First-principles data

We ran DFT (PBEsol) on Pb_Mg in MgTi3C (space group Pm-3m) (sublattice concentration 1/7) and found that its density of states within about 0.4 eV of the Fermi level is 0.628 states/eV per atom.
When BaSn2Te3(110) (space group Pmc2_1) (4.1 Å slab) is calculated with r2SCAN meta-GGA, the surface energy is 0.23 J/m2.
When Al2BP3(100) (space group Imm2) (3.6 Å slab) is calculated with DFT-LDA, the electron affinity is 4.12 eV.
We ran HSE06 hybrid DFT on the (100) surface of Mg2Cd3S5 (space group I-4m2) (4.1 Å film) and found that its mean distance to the nearest neighbour is 2.405 Å, its distance between the film's outermost nuclei is 2.493 Å and its shortest distance between two atoms is 2.365 Å.
When TlNbOF4 (space group C2) is calculated with r2SCAN meta-GGA, the volume is 20.6 Å³/atom.
We ran r2SCAN meta-GGA on Al_Fe (q = 0) in BaFeAl3 (space group Pm-3m) (relative to the pure elements, supercell of 35 atoms) and found that its formation energy is 2.00 eV.
In the lab, HfO2 (monoclinic, P21/c) shows a band gap of 5.7 eV. We ran vdW-DF3-opt1 on tetragonal hafnium oxide and found that its calculated band gap is 4.67 eV.
When Y2InSn2(100) (space group P4/mbm) (15.4 Å slab) is calculated with DFT-LDA, the work function is 3.62 eV.
When ZrTa2C(100) (space group Cmmm) (4.8 Å slab) is calculated with SevenNet-l3i5 (machine-learned potential), the surface energy is 1.42 J/m2.
When Pd_Co (q = 0) (next to 1 Pd and 6 Te) in Co2PdNiTe6 (space group R3) (supercell size: 30 atoms) is calculated with r2SCAN meta-GGA (remark: doubtful: it relaxed to a cell whose proportions differ from the given one's by over 8%), the density of states within about 0.4 eV of the Fermi level is 0.589 states/eV per atom.
We ran DFT (PBEsol) on Ta3W2Mo2(100) (space group P-1) (8.1 Å slab) and found that its work function is 4.09 eV.
When Re_Mn in K2MnH6 (space group Fm-3m) (sublattice concentration 1/4) is calculated with r2SCAN meta-GGA, the lattice constant a is 8.273 Å, the mean distance from the doped site to its 6 nearest neighbours is 1.700 Å and the change in volume per atom is 4.761 %.
We ran r2SCAN meta-GGA on V_Ca (q = 0) in CaY3Ag4 (space group P4/mmm) (supercell size: 32 atoms) and found that its mean outward shift of the defect site's first shell of neighbours is 0.086 Å and its largest shift of a host atom is 0.143 Å.
When SrYAuSe3(010) (space group P2_1/m) (6.1 Å slab) is calculated with DFT (PBEsol), the ionization potential is 4.40 eV.
We ran DFT (PBEsol) on C substituting for N (next to 1 Ga and 3 In) in InGaN2 (space group R3m) (1 in 14) (remark: doubtful: the moment doesn't fit the electron count, so bands are partly filled on this k-mesh) and found that its calculated gap between filled and empty levels is 0.000 eV.
We ran DFT (PBEsol) on TiNb2Mo5 (space group I4/mmm) and found that its density of states within about 0.4 eV of the Fermi level is 0.779 states/eV per atom.
When Nb4Mo5 (space group I4/mmm) is calculated with DFT (PBEsol), the volume is 16.2 Å³/atom.
We ran DFT (PBEsol) on V_Cd (q = 0) in cadmium tin arsenide (space group P-4m2) (supercell size: 32 atoms) (remark: doubtful) and found that its net spin moment of the cell is 0.352 μB and its largest spin moment on one atom is 0.024 μB.
When Sc3GeS2 (space group P-3m1) is calculated with DFT-LDA, the density of states within about 0.2 eV of the Fermi level is 0.408 states/eV per atom.
When V_Te (q = 0) (site 5 of 5) in La4SbTe7 (space group P-4m2) (supercell size: 24 atoms) is calculated with rMS-RPBEl, the density of states within about 0.4 eV of the Fermi level is 0.308 states/eV per atom.
We ran DFT (PBEsol) on the (11-20) surface of SrCuBi (space group P-6m2) (18.2 Å film) and found that its surface energy is 0.78 J/m2.
We ran DFT (PBEsol) on Ti2W2C3 (space group C2/m) and found that its density of states within about 0.2 eV of the Fermi level is 0.338 states/eV per atom, its shear modulus (Hill average) is 173.5 GPa, its Young's modulus (Hill average) is 428.1 GPa, its Poisson's ratio (Hill average) is 0.234, its longitudinal speed of sound in a polycrystal is 6.823 km/s and its transverse speed of sound in a polycrystal is 4.022 km/s.
When Cd substituting for Ga in AgZn2GaSe4 (space group Pm) (1 in 4) is calculated with DFT-LDA (remark: doubtful: it includes the strain energy of another functional's geometry), the substitution energy is 0.28 eV.
When MnCu4In (space group P6_3mc) is calculated with DFT (PBEsol), the magnetic moment is 0.70 μB/atom.